Calculated properties

[HSE] BaCuScSe3 (P2_1/m, no. 11), (010) surface, film 6.0 angstroms in thickness: surface energy = 0.66 J/m2
[rev-vdW-DF2] GeNbTa (Pnma, no. 62), (001) surface, film 16.9 angstroms in thickness (remark: doubtful: it includes the strain energy of another functional's geometry): surface energy = 2.39 J/m2
[BEEF-vdW] S2SeY4 (R-3m, no. 166), (11-20) surface, film 5.8 angstroms in thickness (remark: doubtful: it includes the strain energy of another functional's geometry): surface energy = 1.03 J/m2
[MACE-MPA-0 (machine-learned potential)] Y3Pt2Ni (P21/m), (010) surface, 8.7 Å film: surface energy = 1.15 J/m2
[GGA-PBEsol] Ba2Bi3O2Sr4 (I4/mmm, no. 139), (101) surface, film 9.9 angstroms in thickness: surface energy = 0.55 J/m2
[HSE] SrIrCuZn (R3m), (11-20) surface, 8.6 Å film (remark: doubtful: it includes the strain energy of another functional's geometry): surface energy = 1.03 J/m2
[BLYP] Ga4NP2Sb (P3m1), (11-20) surface, 5.7 Å film (remark: doubtful: it includes the strain energy of another functional's geometry): surface energy = 0.13 J/m2
[GGA-PBEsol] HfPTe (Immm), (100) surface, 10.8 Å film: surface energy = 1.34 J/m2
[r²SCAN] C4Sc2Ta3 (C2/m, no. 12), (001) surface, film 20.6 angstroms in thickness: surface energy = 1.76 J/m2
[r2SCAN+SOC] AuInMg (F-43m, no. 216), (110) surface, film 11.4 angstroms in thickness: surface energy = 0.89 J/m2
[GAM] MnP-type PtSi, (110) surface, film 6.1 angstroms in thickness (remark: doubtful: it includes the strain energy of another functional's geometry): surface energy = 1.35 J/m2
[PET-OMat-S (machine-learned potential)] RuZr5 (C2/m, no. 12), (100) surface, film 15.4 angstroms in thickness: surface energy = 1.39 J/m2
[MS-PBEl] LaS2Y (R-3m, no. 166), (11-20) surface, film 7.9 angstroms in thickness (remark: doubtful: it includes the strain energy of another functional's geometry): surface energy = 0.97 J/m2
[r²SCAN] TaVW4 (P4/mmm), (110) surface, 8.9 Å film: surface energy = 3.28 J/m2
[GGA-PBEsol] EuCrO4 (I41/amd), (100) surface, 7.3 Å film: surface energy = 0.40 J/m2
[PET-OMat-S (machine-learned potential)] F6MoZn (R-3, no. 148), (11-20) surface, film 10.4 angstroms in thickness: surface energy = 0.56 J/m2